First-principles data

Formula & Symmetry & System & Method & Maximum site-projected spin moment [μB] \\
\hline
MnCr$_{2}$SnO$_{6}$ & R3 & - & TPSS & 4.348 \\
K2VCl5Br & I4mm & on the lattice of Tl2VCl5Br & HSE & 1.184 \\